DFT results

1. Dy₂O₂(CN₂) (space group P3̄m1), (0001) face, O termination above Dy: r²SCAN (remark: 4f levels left out) calculated surface band gap 4.16 eV